Simulation summary

When In₅Ga₂P₅As₂ (Cm, #8) is calculated with vdW-DF, the theoretical largest gap near EF is 0.207 eV and the theoretical HOMO-LUMO gap is 0.207 eV.
When fluorine at the oxygen position (next to 4 La) in pyrochlore La₂Ir₂O₇ (1 in 28) is calculated with r2SCAN+D3(BJ), the ΔE_sub is -0.26 eV.
We ran DD-RSH-CAM on Cd₃SSeTe (Pm, #6) and found that its theoretical largest gap near EF is 1.534 eV and its theoretical HOMO-LUMO gap is 1.534 eV.
We ran r2SCAN+D3(BJ) on a 2D form of Sc₂PTe₂ (R-3m, #166) (2 layers) and found that its theoretical bandgap energy is 0.00 eV.
We ran r²SCAN on Mg₅Rh₆Te (010) (Cmmm, #65) (6.6 Å film) and found that its workfunction is 4.28 eV.
When V3W3Mo2 (Immm) is calculated with GGA-PBEsol, the average DOS within approximately ±0.2 eV of the Fermi level is 0.543 states/eV per atom.
When Y3Ga2Sn2 (C2/m) is calculated with PET-OMat-S (machine-learned potential), the heat of formation is -0.69 eV/atom.
We ran HSE on BaPdIn (10-10) (P-62m, #189) (13.4 Å film) (remark: doubtful: it includes the strain energy of another functional's geometry) and found that its surface energy σ is 0.54 J m-2.
When Ni₆SiS₂ (100) (I4mm, #107) (5.2 Å film) is calculated with GGA-PBEsol, the surface energy σ is 1.62 J m-2.
We ran r²SCAN on the (11-20) face of CaRuO₃ (calcium ruthenium trioxide) (R-3c, #167) (5.5 Å film) (remark: doubtful: the cell isn't fully relaxed) and found that its workfunction is 4.36 eV.
When nitrogen at the sulfur position (site 2 of 4) in ordered HfSSe₀.₅Te₀.₅ (P1, #1) (1 in 8) is calculated with SOGGA11, the average DOS within approximately ±0.4 eV of the Fermi level is 0.241 states/eV per atom.
When a slab model of the (110) surface of Sr₂AuBi (about 8 Å thick, with As for the outermost Bi) is calculated with optB88-vdW, the electron affinity is 3.00 eV.
We ran HSEsol on RbLiRuF₆ (11-20) (P312, #149) (7.9 Å film) and found that its electron affinity is 5.83 eV.
We ran PBEsol+DMFT on TiW₂CrN₂ (P4mm, #99) and found that its theoretical bandgap energy is 0.00 eV.
We ran GGA-PBEsol on Pd₂Au₂Ag₃ (110) (C2/m, #12) (3.7 Å film) and found that its workfunction is 4.80 eV.
We ran LDA on a (110) film of MgYAuAg (about 7 Å thick, with Hg for the outermost Ag) and found that its workfunction is 3.07 eV.
We ran HSE on the (010) surface of P4N6O (Pnnm) (10.3 Å film) and found that its VBM depth below vacuum is 7.42 eV.
We ran HSE12s on TiNb2Ru6Al3 (Immm) and found that its average DOS within approximately ±0.4 eV of the Fermi level is 0.368 states/eV per atom.
When PdAg₂GaF₆ (110) (P-1, #2) (6.5 Å film) is calculated with r²SCAN, the workfunction is 6.47 eV.
We ran MACE-MPA-0 (machine-learned potential) on ordered Ti₂GaSn₁.₅Ge₁.₅ (Cm, #8) and found that its volume is 17.8 Å^3/atom.
We ran r2SCAN+rVV10 on a sheet of CuBiSeTe (R-3m) (1 layer) and found that its theoretical minimum vertical band gap is 0.662 eV.
We ran HSE on Ba₆RuPtPd₈Au₈ (P2, #3) and found that its theoretical bandgap energy is 0.00 eV.
When Re₃S₃Se₂Te (Cm, #8) is calculated with vdW-DF2 (remark: doubtful: it includes the strain energy of another functional's geometry), the heat of formation is -0.09 eV/atom.
We ran HSE on Fe₅Ni (P-1, #2) and found that its average DOS within approximately ±0.4 eV of the Fermi level is 0.321 states/eV per atom, its spin polarisation in the vicinity of the Fermi level is -28.72 % and its largest single-site spin moment (m_max) is 3.125 μB.
When gallium at the aluminum position (13-fold site) in Ti₆Ir₇Al₁₆ (Fm-3m, #225) (1 in 16) is calculated with r2SCAN+D3(BJ)-ATM+SOC, the ΔE_sub is 0.66 eV.
We ran r²SCAN on MgPb₇Se₄S₄ (Cm, #8) and found that its heat of formation is -0.76 eV/atom.
We ran HSE on a neutral native zinc interstitial in ZnNi₂Se₄ (I4₁/amd, #141) (28-atom cell, from the pure elements) (remark: doubtful: it includes the strain energy of another functional's geometry) and found that its formation energy is -0.13 eV.
We ran r2SCAN+rVV10 on selenium at the phosphorus position (site 4 of 5) in ordered NbAs₀.₁₂₅P₀.₈₇₅ (Amm2, #38) (1 in 14) and found that its average DOS within approximately ±0.4 eV of the Fermi level is 0.270 states/eV per atom.
When TaNb2WC4 (R3m) is calculated with PET-OMat-S (machine-learned potential), the minimum optical phonon frequency ω_min at the Γ point (imaginary modes negative) is 43.69 cm⁻¹.
When the neutral copper vacancy in ZrCu₄Al₈ (Immm, #71) (26-atom cell) is calculated with r2SCAN+SOC, the average DOS within approximately ±0.4 eV of the Fermi level is 0.310 states/eV per atom.
We ran HSE on S substituting for O (next to 1 Cr) in CrIn2SbO8 (Cmmm) (1 in 16) (remark: doubtful: the cells may differ in a second way, such as a distortion that only some of them made, so their differences needn't come from the stated change) and found that its theoretical largest gap near EF is 1.489 eV and its theoretical HOMO-LUMO gap is 1.489 eV.
When Sn substituting for As in Ca2ZnNAs (P4/mmm) (1 in 6) is calculated with r2SCAN+SOC, the ΔE_sub is 1.65 eV.